r2SCAN meta-GGA run on cubic double perovskite Rb2NaBiF6 finished: G = 19 GPa, elastic modulus = 50 GPa
r2SCAN meta-GGA run on Ti3Rh2In3 [P-62m] finished: G = 63 GPa, elastic modulus = 163 GPa
r2SCAN+U run on Y2Cu2O5 [Pnma] finished: G = 53 GPa, elastic modulus = 137 GPa
r2SCAN meta-GGA run on TiGa6 [P63/mmc] finished: G = 48 GPa, elastic modulus = 122 GPa
r2SCAN meta-GGA run on Mg4ZrN4 [P-1] finished: G = 57 GPa, elastic modulus = 146 GPa
r2SCAN meta-GGA run on fergusonite ytterbium orthoniobate finished: G = 65 GPa, elastic modulus = 171 GPa
r2SCAN meta-GGA run on Ho3Ni2Si3 [Cmcm] finished: G = 74.1 GPa, elastic modulus = 182 GPa
r2SCAN+U run on Cu3Mo2O8(OH)2 [P-1, No. 2] finished: G = 27 GPa, elastic modulus = 66 GPa
r2SCAN meta-GGA run on Fe5B2 [C2/c] finished: G = 86 GPa, elastic modulus = 226 GPa
r2SCAN meta-GGA run on Y2AuS [Cmcm, No. 63] finished: G = 39 GPa, elastic modulus = 102 GPa
r2SCAN meta-GGA run on Mg4TeS3 [Pm-3m, No. 221] finished: G = 48 GPa, elastic modulus = 116 GPa
r2SCAN meta-GGA run on Gd2Fe2CP2 [C2/m, No. 12] finished: G = 67 GPa, elastic modulus = 162 GPa
r2SCAN meta-GGA run on strontium pernitride [I4/mmm, No. 139] finished: G = 38 GPa, elastic modulus = 97 GPa
r2SCAN meta-GGA run on Ti2NbAl5 [I4/mmm, No. 139] finished: G = 83 GPa, elastic modulus = 204 GPa
r2SCAN meta-GGA run on CuGa3P2Se2 [P-4m2, No. 115] finished: G = 42 GPa, elastic modulus = 108 GPa
r2SCAN meta-GGA run on Heusler Pd2TiAl finished: G = 32 GPa, elastic modulus = 91 GPa
r2SCAN meta-GGA run on paramelaconite (Cu4O3) finished: G = 23.1 GPa, elastic modulus = 66 GPa
r2SCAN meta-GGA run on Mn9Fe4Ga11 [Cmmm] finished: G = 49 GPa, elastic modulus = 127 GPa
r2SCAN meta-GGA run on Sc3CO2 [Immm, No. 71] finished: G = 137 GPa, elastic modulus = 329 GPa
r2SCAN+rVV10 run on Te17Se12 [P1, No. 1] finished: G = 6 GPa, elastic modulus = 15 GPa
r2SCAN meta-GGA run on Ca4AsCl5 [Cmmm] finished: G = 16 GPa, elastic modulus = 42 GPa
r2SCAN meta-GGA run on CuAl2S4 [Fd-3m] finished: G = 34 GPa, elastic modulus = 91 GPa
r2SCAN+U run on Mn2O(PO4) [C2/c, No. 15] finished: G = 64 GPa, elastic modulus = 166 GPa
r2SCAN meta-GGA run on Sr3Sc2O6 [R-3c, No. 167] finished: G = 64 GPa, elastic modulus = 159 GPa
r2SCAN+rVV10 run on CaCd2P2 [P-3m1, No. 164] finished: G = 39 GPa, elastic modulus = 98 GPa
r2SCAN+U run on Mn3WO6 [R-3, No. 148] finished: G = 49 GPa, elastic modulus = 133 GPa
r2SCAN+rVV10 run on SeO2 [P42/mbc] finished: G = 15 GPa, elastic modulus = 38 GPa
r2SCAN+U run on CoV3O8 [Iba2, No. 45] finished: G = 48 GPa, elastic modulus = 126 GPa
r2SCAN meta-GGA run on inverse spinel magnesium indate [Imma, No. 74] finished: G = 59 GPa, elastic modulus = 156 GPa
r2SCAN meta-GGA run on Cs5AgO2Te [P4/mmm, No. 123] finished: G = 8 GPa, elastic modulus = 21 GPa
r2SCAN meta-GGA run on ScNiSn [Pnma] finished: G = 44 GPa, elastic modulus = 115 GPa
r2SCAN meta-GGA run on La2GdO3 [P-3m1, No. 164] finished: G = 71 GPa, elastic modulus = 182 GPa